Simulation summary

Calculations on tetragonal Ag4Sc in I4/m, #87 with SevenNet-0 (machine-learned potential) yield a heat of formation of -0.21 eV/atom. With MACE-MPA-0 (machine-learned potential), we obtain for monoclinic Cd4HgS4Se2Zn in Cm, #8 a heat of formation of -0.58 eV/atom. Calculations on a two-dimensional (2D) nanosheet of triclinic Mo4Se10Ta in P1, #1 (number of layers: 1) with r2SCAN+D3(BJ) yield a heat of formation of -0.68 eV/atom. With MACE-MPA-0 (machine-learned potential), we obtain for tetragonal AgHoTe2 in P-421m, #113 a heat of formation of -0.94 eV/atom. With TPSS, we obtain for Pt4Ag2Se3S3 in P3m1 (remark: doubtful: it includes the strain energy of another functional's geometry) a heat of formation of -0.22 eV/atom. With rMS-RPBEl, we obtain for Al2Ga4SeS5 in Cm (remark: doubtful: it includes the strain energy of another functional's geometry) a heat of formation of -0.65 eV/atom. Calculations on orthorhombic Mo6NbTa5 in Immm, #71 with DFT-HSE06 (remark: doubtful: it includes the strain energy of another functional's geometry) yield a heat of formation of -0.19 eV/atom. With SG4, we obtain for orthorhombic Ca6SnZn5 in Immm, #71 a heat of formation of -0.28 eV/atom. Calculations on rhombohedral BiO3Sr in R-3, #148 with r2SCAN+D3(BJ)-ATM yield a heat of formation of -2.02 eV/atom. With PET-OMAD-S (machine-learned potential), we obtain for monoclinic Ag3Cu2Pt in Cm, #8 a heat of formation of 0.04 eV/atom. With MACE-MPA-0 (machine-learned potential), we obtain for HfTi2Fe3Rh3Ga3 in Imm2 a heat of formation of -0.59 eV/atom. Calculations on Ba12Al2Zn in I4/m with DFT-PBEsol yield a heat of formation of -0.07 eV/atom. Calculations on monoclinic Au3In2Pd2 in C2/m, #12 with vdW-DF-C09 (remark: doubtful: it includes the strain energy of another functional's geometry) yield a heat of formation of -0.30 eV/atom. With DFT-PBEsol, we obtain for W2RuIr4Cu in P3m1 a heat of formation of -0.08 eV/atom. Calculations on rhombohedral AlAuCu3Ga3Zr4 in R3m, #160 with DFT (LDA) (remark: doubtful: it includes the strain energy of another functional's geometry) yield a heat of formation of -0.45 eV/atom. Calculations on rhombohedral Ag2Cu5Ni in R3m, #160 with r2SCAN+rVV10 (remark: doubtful: it includes the strain energy of another functional's geometry) yield a heat of formation of 0.15 eV/atom.